compound	space group	case	method	result
cubic BZO	Pm-3m	Cr substituting for Zr, 25% Cr doping	r2SCAN+rVV10	M_tot per cell 2 Bohr magnetons; maximum site-projected spin moment 1.928 Bohr magnetons
Sc3ZnAl2	P4/mmm	-	vdW-DF3-opt2	computed bandgap 0.00 eV